r2SCAN+rVV10 with HSE06 band edges run on chalcopyrite-ordered In0.5Ga0.5As, As vacancy, at the chemical potential limit most favorable to the defect (remark: further charges may be stable) finished: formation energy with Fermi level at valence band top (charge +3) = 2.06 eV, formation energy with Fermi level at valence band top (charge +1) = 1.47 eV, formation energy with Fermi level at valence band top (charge -1) = 3.12 eV, formation energy with Fermi level at valence band top (charge -2) = 4.32 eV, formation energy with Fermi level at valence band top (charge -3) = 5.75 eV
r2SCAN+rVV10 with HSE06 band edges run on I-copper tungsten sulfide [I-42m, No. 121], Nd atom occupying a Cu lattice site (remark: further charges may be stable; 4f levels left out) finished: transition level above valence band (+2/+1) = 1.07 eV, transition level below conduction band (+2/+1) = 1.26 eV, transition level above valence band (+1/0) = 1.92 eV, transition level below conduction band (+1/0) = 0.41 eV
r²SCAN run on MgInCr4Se8 [F-43m, No. 216], (111) face, In-terminated, with 3 Se beneath finished: work function = 5.26 eV
r²SCAN run on 4H-silicon carbide [P63mc, No. 186], B atom occupying a C lattice site neighboring a native C interstitial finished: binding energy (positive if they attract) (B_C(-1) + C_i(0) → B_C–C_i(-1)) = 0.73 eV